First-principles data

Crystal & Symmetry & System & Method & Volume [Å³ per atom] \\
\hline
rhombohedral LiMgZnMn$_{3}$O$_{8}$ & R3m & -2.25% (0001) biaxial strain & PBEsol & 9.5 \\